First-principles data

1. hexagonal MoTa5N6 in P-6m2, +2.4% (0001) biaxial strain: GGA-PBEsol density of states within about 0.4 eV of the Fermi energy 0.163 states/eV per atom, strain energy per atom 28.77 meV atom⁻¹, ⟨σ∥⟩ (tension positive) 17.61 GPa
2. monoclinic Pb5Ge7 in Cm, keeping the Sn5Ge7 lattice: GGA-PBEsol density of states within about 0.4 eV of the Fermi energy 0.433 states/eV per atom
3. trigonal ordered Ta0.5Nb0.5MoC in P3m1, P3m1 atomic arrangement with 40% mixed pairs: GGA-PBE density of states within about 0.4 eV of the Fermi energy 0.369 states/eV per atom
4. monoclinic WTiCN in Cm: GGA-PBEsol density of states within about 0.4 eV of the Fermi energy 0.410 states/eV per atom
5. tetragonal Cu2Pt7Co3Fe2 in P4mm: GGA-PBEsol density of states within about 0.4 eV of the Fermi energy 0.913 states/eV per atom, degree of spin polarisation around EF -40.01 %, maximum site-projected spin moment 2.864 μ_B
6. monoclinic ordered W0.5Mo0.5Te2 in P21/m: r²SCAN density of states within about 0.4 eV of the Fermi energy 0.287 states/eV per atom
7. W2Sn2S3Se5 in P3m1, at 2 GPa: LDA density of states within about 0.4 eV of the Fermi energy 0.293 states/eV per atom
8. Sn in Pm-3m: PBE+D3(BJ) density of states within about 0.4 eV of the Fermi energy 0.555 states/eV per atom